Simulation summary

Hg4InGa7O16 (space group Pmc21) was studied in HSE06, where its calculated band gap equals 2.83 eV.
MgAl₂O₄ (111) on top of MnTiO₃ (011̄2) was studied in r2SCAN+rVV10, where its work of separation equals 2.54 J/m², its shortest distance across equals 1.88 Å and its interface dipole equals -2.23 eV.
ZrN/SiGe (100) was studied in r2SCAN, where its interface energy equals 1.59 J/m².
HoAs (100) on top of AlF₃ (112̄0) was studied in r2SCAN+rVV10, where its shortest distance across equals 2.16 Å and its interface dipole equals -2.15 eV.
the Nb₂GaC (0001)/MgSiN₂ (010) interface was studied in r2SCAN+rVV10 with HSE06 band edges (remark: this method failed a lab check: a barrier's change between two metals on one substrate), where its electron barrier equals 2.55 eV and its hole barrier equals 3.04 eV.
Within r2SCAN+rVV10, PbClF (001) on top of MgB₇ (010) is found to have a work of separation of 0.968 J/m², a shortest distance across of 1.90 Å and an interface dipole of 0.850 eV.
a NaCl (100)/RbTmS₂ (101̄1) heterostructure was studied in r2SCAN+rVV10 with HSE06 band edges (remark: 4f levels left out), where its valence offset (film less substrate) equals -2.18 eV and its conduction offset (film less substrate) equals 1.33 eV.
F-43m CdTe(111)A on Imm2 SrSi6N8(010), fit 3 was studied in r2SCAN+rVV10 with HSE06 band edges, where its valence offset (film less substrate) equals 0.867 eV and its conduction offset (film less substrate) equals -2.28 eV.
Within r2SCAN+rVV10, the VN (100)/single-layer WSi₂N₄ junction is found to have a unrelaxed work of separation of 0.437 J/m², a spacing of 3.22 Å, a work function of the contact of 3.79 eV and a change of vacuum level on adding the sheet of -0.248 eV.
Within r2SCAN+rVV10, Ga₅Tl₃O₁₂ (space group Cm) is found to have a density of 7.60 g/cm³, an energy above competing phases of 56 meV/atom and a cohesive energy of 4.42 eV/atom.
Within r2SCAN+rVV10 with HSE06 band edges, the Nb₃Pt (111)/CdF₂ (111) interface (remark: this method failed a lab check: a barrier's change between two metals on one substrate) is found to have an electron barrier of 0.620 eV and a hole barrier of 4.60 eV.
Im-3m Na(100) on P63mc BeO(10-10) was studied in r2SCAN+rVV10 (remark: this method failed a lab check: work of separation), where its work of separation equals 0.522 J/m².